First-principles data

With DFT (r2SCAN), we obtain for Ge on Si's site with added H near the interface of nitrided SiO2 on the polar faces of 4H-SiC (3.2 Å into the 4H-SiC from interface 1, the Si face, (0001), of 4H-SiC against nitrided SiO2) (remark: one site in one model; not checked against measurements) a H trapping energy relative to the H interstitial 4.9 Å into 4H-SiC (positive = bound), EF = EV of 4H-SiC of 0.51 eV, an Eb (positive = bound) vs. H_i at 4.9 Å depth in 4H-SiC, EF = (EV + EC)/2 of 4H-SiC of 0.51 eV and an Eb (positive = bound) vs. H_i at 4.9 Å depth in 4H-SiC, EF = E_CBM of 4H-SiC of -0.03 eV.